Simulation summary

## YCoGa2 (Cmmm), (100) surface
r2SCAN+rVV10 results
workfunction: 4.28 eV

## Cr₂Mn₃Ga(110) surface (P4/mmm)
r²SCAN results
workfunction: 4.54 eV